Computed values

Compound & Case & Method & Remark & Zero-point energy contribution to the forward reaction barrier for hydrogen (¹H) [eV] & Forward-barrier shift from zero-point motion with deuterium [eV] & ΔE$_{ZPE}$,rev (H) [eV] & Zero-point vibrational energy correction to the reverse activation barrier, deuterium isotope [eV] & ΔZPE of reaction for H [eV] & Change in reaction energy due to zero-point energy, deuterated [eV] \\
\hline
a C dangling bond (backed by three Si) near the interface of SiO2 on the polar faces of 4H-SiC & 0.8 Å into the 4H-SiC from interface 2, the C face, (000-1), of 4H-SiC against SiO2, total charge 0, reaction: C-H + NH3 → C-NH2 + H2 & DFT-r2SCAN & one path at one site in one model; only H's modes are counted, with one too many at the saddle; not checked against measurements & -0.102 & -0.072 & 0.171 & 0.121 & -0.272 & -0.192 \\